DFT results

With r2SCAN, we obtain for Ca-doped polar orthorhombic ZrO2 (Pca2₁) with Ca on 3.12% of cation sites and charge-compensating vacancies on 1.56% of O sites (ε = +1% (biaxial), (111) film, Zr31CaO63 SQS supercell, uniform P reversal, spacer and polar layers trading places) (remark: not checked against measurements) a switching barrier of 35.4 meV per formula unit, an energy of the reversed state relative to the start, with the dopants left in place of 14.1 meV per formula unit and a spontaneous polarization (half the charge switched along c) of 45.0 μC/cm².